{"compound": "MgCu2-type HfMo2", "system": "Sc on the Hf site, 25% Sc doping", "method": "WC", "density of states within about 0.4 eV of the Fermi level [states/eV per atom]": 0.692}
{"compound": "Ti3C2Si", "space_group": "P63/mmc", "system": "neutral C-on-Si antisite, 48-atom cell", "method": "PBEsol", "density of states within about 0.4 eV of the Fermi level [states/eV per atom]": 0.316}
{"compound": "hexagonal Rh2Al5", "space_group": "#194", "system": "Ni on the Rh site (9-fold site), 1 out of 8", "method": "r2SCAN", "density of states within about 0.4 eV of the Fermi level [states/eV per atom]": 0.184}
{"compound": "PtNiSi2", "space_group": "Pmn21", "system": "Fe substituting for Pt, 25% Fe", "method": "LDA", "density of states within about 0.4 eV of the Fermi level [states/eV per atom]": 0.315}